At the derived from HSE06, and from the study of doping limits (r2SCAN+rVV10, against HSE06's band edges) level, W7MoSe16 (P-6m2) shows a separation of the n-type and p-type Fermi-level pinning energies of 4.15 eV. According to r²SCAN, the rhombohedral Sr3Ag2 (11-20) surface (R-3) has a WF of 2.54 eV. At the the study of adsorption in the RPA (on RPBE's orbitals and structures) level, the orthorhombic Tm2Ni2In (010) surface (Cmmm) shows a RPA energy of CO bound to a single surface atom minus that at its lowest-energy other site of 0.41 eV. According to r²SCAN, monoclinic CaNi2Si3 (C2/m) has an average vacancy-set energy of 0.79 eV. At the r²SCAN level, tetragonal AuBe15Ge16P32 (P-4) shows a calculated band gap E_g of 0.00 eV. According to r²SCAN, the orthorhombic Ca2TmCu6Ge6 (101) surface (Fmmm) has a surface energy σ of 1.09 J/m². According to r2SCAN+U, scaled to measurement, rhombohedral LiMgF3 (R3c) has a Mn²⁺ emission energy (r2SCAN+U) of 2.04 eV. At the r²SCAN level, orthorhombic RbMnGaF6 (Pnma) shows a B_0 of 44 GPa. According to r2SCAN+rVV10, the arsenopyrite iron arsenic sulfide (11-1) surface (spin-restricted) has a surface energy σ of 1.80 J/m². According to r2SCAN+U, triclinic Fe4(P4O13)(PO4)(P2O7) (P-1) has a heat of formation of -2.20 eV per atom. At the r2SCANh level, cubic BaMg15C8 (F-43m) shows a heat of formation of 0.33 eV per atom. At the r²SCAN level, the (031) surface of BaTa6O16 (Amm2) shows a surface energy σ of 1.15 J/m². At the r2SCAN+rVV10 level, the orthorhombic Ni2Te4Br (010) surface (Cmcm) shows a surface energy σ of 0.19 J/m². According to r2SCAN with independent particles and HSE06's gap, orthorhombic Ba2Si5N8 (Pmn2_1) (gap: HSE06, wavelength: 589, thickness: 500) has a spread in the absorption edge across light polarizations of 0.08 eV, a linear absorption coefficient at a wavelength of 589 nm of 0.00 per μm, a theoretical maximum solar cell efficiency for a film 500 nm thick of 0.0 %, an IPA optical dielectric constant of 4.37 and an Abbe coefficient of 35.0. According to r²SCAN, monoclinic LaYSiO4(CN2) (P2_1/c) has a total magnetic moment per atom of 0.00 μ_B/atom. According to r²SCAN, a dilute Sn impurity in monoclinic V2Mo2C3 (C2/m) has a dissolution energy of tin of 3.54 eV, a Sn solution enthalpy at saturation of 3.54 eV and a lattice volume change per dissolved tin atom of 4.3 Å^3.